Calculated properties

compound, space group, case, method, result
Al1 B1 C1 Mg1 O6, No. 13, -, r²SCAN+rVV10, formation energy -2.60 eV per atom
Cs2 Ni1 Te2, No. 55, "temperature: 600, bands: hse06, doping: 21", "Boltzmann transport at a constant relaxation time (r²SCAN's bands fitted to HSE06's, with spin-orbit coupling)", "n-type Seebeck coefficient S (CRTA, n = 10²¹ cm⁻³, T = 600 K) -157 μV/K; conductivity effective mass m*_c at 600 K for an electron concentration of 10²¹ cm⁻³ 1.20 m0; N_v*K* (n-type, n = 10²¹ cm⁻³, T = 600 K) 4.5; n-type PF_max (600 K, τ = 10 fs) 58.9 μW/(cm K²); maximum n-type power factor along the best axis at 600 K (τ = 10 fs) 173.5 μW/(cm K²); peak σS² along the most favorable axis relative to σS² along the least favorable axis at equal n-type doping (600 K) 141.7"
Mo3 N6 Sc2 Zn1, No. 156, -, r²SCAN+rVV10, formation energy -1.01 eV per atom
Li1 Se2 Zr1, No. 141, (001) surface, DFT (r2SCAN), WF 3.73 eV
Mg₃TeO₆ (magnesium orthotellurate), No. 146, -, DFT (r2SCAN), formation energy -2.36 eV per atom
LaMgAsO, P4/nmm, -, DFT (r2SCAN), formation energy -2.26 eV per atom
HfSeS, P21/m, -, TASK, "excess of the minimum direct energy gap over E_g (DFT, TASK functional) 0.19 eV"
La1 O4 Sr3, No. 129, -, DFT (r2SCAN), width of the transparency window above the lowest plasmon 0.00 eV; width of the spectral range with hyperbolic behavior 0.40 eV; chroma in the L*a*b* color space 22; lightness L* 35; CIELAB a* 19; CIELAB b* 10